Simulation summary

Task: estimate the r2SCAN+rVV10 result for the reaction [C2H6N]* + MoCl5 → Cl* + [C2H6N]MoCl4 at a full inhibitor layer of (dimethylamino)trimethylsilane (bound by SiMe3(NMe2) → SiC3H9* + C2H6N*; 0.7 per nm²) on dried amorphous SiO2, with strained, exposed Si and 1.4 free OH per nm² (1.45 nm² cell) (remark: not checked against measurements; one patch of a glass that a learned potential made; the slab has a lower form).
Answer: ETS − E(separated reactants) 0.61 eV, energy barrier with respect to the adsorbed state 1.50 eV, ΔE_rxn (separated reactants → adsorbed products) -0.88 eV and reaction energy between isolated reactants and isolated products -0.29 eV

Task: estimate the rev-vdW-DF2 on r2SCAN+rVV10 geometries result for the reaction Al-O + CH3OH → Al-OCH3 + H-O of one molecule with one Al-O bond in amorphous Al2O3 (at one 1.81 Å bond picked as typical, with the attacked Al bonded to 4 O, and the leaving O to 4 Al at angles of 105°, 106° and 109° to the bond) (remark: barely checked against measurements; a learned potential made the glass; other bonds change too; probably about 0.2 eV too low, to judge by coupled cluster on molecules; the search is unsure in glasses with a metal; includes a lasting rearrangement of the glass; a higher saddle may lie on the way).
Answer: TS energy (relative to the isolated molecule and bare glass) 4.95 eV

Q: What does r2SCAN+rVV10 give for the reaction [C2H3O2]* + Ta(NMe2)5 → NMe2* + [C2H3O2]Ta(NMe2)4* (Ta(NMe2)5 = pentakis(dimethylamido)tantalum) at a full inhibitor layer of acetic acid (bound by AcOH → C2H3O2* + ½ H2; 7.4 per nm²) on bare W(110) (1.48 nm² cell) (remark: not checked against measurements; a surface atom is drawn up, over an unknown barrier; from a constrained structure, not a true saddle)?
A: The ETS − E(separated reactants) is 7.44 eV and the energy barrier with respect to the adsorbed state is 8.09 eV.

Task: estimate the rev-vdW-DF2//r2SCAN+rVV10 result for the reaction [CH2O3S]H* + RuO4 → [CH2O3S]ORuO2(OH)* at a full inhibitor layer of methanesulfonic acid (bound by MeSO3H → CH3SO3* + ½ H2; 5.7 per nm²) on bare Ru(0001) surface (simulation cell cross-section 1.57 nm²) (remark: not checked against measurements).
Answer: ETS − E(separated reactants) -0.06 eV and ΔE_rxn (separated reactants → adsorbed products) -1.57 eV

Q: What does r2SCAN+rVV10 give for the reaction [CH3O3S]* + HfCl4 → Cl* + [CH3O3S]HfCl3* at a full inhibitor layer of methanesulfonic acid (bound by MeSO3H + OH* → CH3SO3* + H2O; 4.2 per nm²), less one molecule per cell, on amorphous HfO2 with 6.7 OH per nm² (1.19 nm² cell) (remark: not checked against measurements; one patch of a glass that a learned potential made; other bonds change too; the reference layer relaxed to a lower form)?
A: The ETS − E(separated reactants) is -0.42 eV, the energy barrier with respect to the adsorbed state is 0.83 eV and the ΔE_rxn (separated reactants → adsorbed products) is -0.86 eV.

Q: What does optB88-vdW//r2SCAN+rVV10 give for the reaction Mo(CO)6 → MoC6O6(NH2)* (in which the surface's Si-N bond parts, with what it took from the surface in brackets) at a full inhibitor layer of hexafluoroacetylacetone (enol) (bound by Hhfac + NH2* → C5HO2F6* + NH3; 1.7 per nm²), less one molecule per cell, on NH2/NH-terminated amorphous Si3N4 (4.3 NH2/nm², 4.3 NH/nm²) (simulation cell cross-section 1.16 nm²) (remark: not checked against measurements; its edge-sharing tetrahedra may be unusually reactive; one patch of a glass that a learned potential made; the slab has a lower form)?
A: The ETS − E(separated reactants) is 0.54 eV, the energy barrier with respect to the adsorbed state is 1.43 eV, the ΔETS, inhibited minus uninhibited surface, each at its best site is -0.36 eV and the ΔE_rxn (separated reactants → adsorbed products) is -0.67 eV.

Task: estimate the rev-vdW-DF2//r2SCAN+rVV10 result for the reaction Ru(tmm)(CO)3 → Ru(tmm)(CO)2* + CO* (Ru(tmm)(CO)3 = tricarbonyl(trimethylenemethane)ruthenium) at a full inhibitor layer of N,N-dimethylaniline (bound by PhNMe2 → C8H10N* + ½ H2; 2.2 per nm²), less one molecule per cell, on clean TiN(100) surface (simulation cell cross-section 1.78 nm²) (remark: not checked against measurements; its electronic state is in doubt).
Answer: ETS − E(separated reactants) -0.36 eV, energy barrier with respect to the adsorbed state 0.45 eV, ΔETS, inhibited minus uninhibited surface, each at its best site -0.06 eV and ΔE_rxn (separated reactants → adsorbed products) -0.47 eV